First-principles data

- atomic I on C2H5-precovered Ru(0001) (5.9 C2H5/nm²), 1.02 nm² cell: rev-vdW-DF2 shortest bond from adsorbate I to surface Ru 2.72 Å